Simulation summary

Compound & Symmetry & System & Functional & Remark & Result \\
\hline
lanthanum aluminum germanide & P6$_{3}$/mmc, No. 194 & - & rVV10 & - & DOS within ~0.4 eV of E$_{F}$ 0.432 states/eV per atom \\
Rh$_{2}$CoSe$_{6}$ & C2/m, No. 12 & - & PBEsol+DMFT & - & largest paramagnetic-state d-shell local moment at long times 0.238 μB; largest equal-time local magnetic moment of any d shell 1.390 μB; quasiparticle mass enhancement factor m*/m$_{b}$ 1.258 \\
HfS$_{2}$Br$_{2}$ & C2/m, No. 12 & 2D slab, 2 layers thick & r²SCAN+D3(BJ) & - & ionization energy 6.3 eV \\
(010)-oriented CuAl$_{2}$Se$_{3}$I surface & Cm, No. 8 & 3.9 Å thin film & DFT-r2SCAN & - & mean nearest-neighbour distance 2.315 Å; z$_{max}$ − z$_{min}$ of the slab's atomic positions 3.820 Å; minimum nearest-neighbour distance 2.243 Å \\
(100)-oriented Fe$_{8}$Pt surface & I4/mmm, No. 139 & 4.3 Å thin film & DFT-r2SCAN & doubtful: it includes the strain energy of another functional's geometry & surface energy 2.5 J m-2 \\
rhombohedral bismuth selenide & - & I$_{Se}$ (3-fold site), site fraction 1/21 & HSE06+D3(BJ) & doubtful: it includes the strain energy of another functional's geometry & ΔE$_{sub}$ 0.3 eV \\
Pb$_{6}$STe$_{2}$Se$_{3}$ & C2/m, No. 12 & - & MACE-MPA-0 (machine-learned potential) & - & average volume per atom 31 Å³ per atom \\
trigonal GST-147 & - & Y$_{Sb}$ (site 1 of 2), site fraction 1/12 & DFT-HSE06 & doubtful: it includes the strain energy of another functional's geometry & ΔE$_{sub}$ -3.8 eV \\